DFT results

formula, space group, experiment, method, remark, net magnetic moment μ [μB per atom]
NiRhB, #62, -, r²SCAN, -, 0.0
LiGeBO4, #82, -, r²SCAN, -, 0.0
Ga4SnSb2Se, #121, -, HSE06, -, 0.0
MgTi2O4, #63, -, r2SCAN+rVV10, -, 0.0
YCo12B6, #166, "saturation moment per atom = 0.289 μB (SrNi12B6 type, 77 K)", r²SCAN, -, 0.5
Nb4SiTe4, #55, -, r2SCAN+rVV10, -, 0.0
TbTiO3F, #12, -, HSEsol, 4f moments left out, 0.0
Na2PbO2, Pbcn, -, r2SCAN+rVV10, -, 0.0
Sc4PtGa3, Pmm2, -, r²SCAN, -, 0.0
anti-bixbyite Mg3N2, -, -, HSE06+D3, -, 0.0
Ba2Rh3Sn, #166, -, r2SCAN+rVV10, -, 0.0
BaSb3, #12, -, optB86b-vdW, -, 0.0